DFT (r2SCAN) gives monoclinic WHfSi₂ (P2₁/m) a mean distance from the Hf site to its 7 nearest neighbours of 2.697 Å.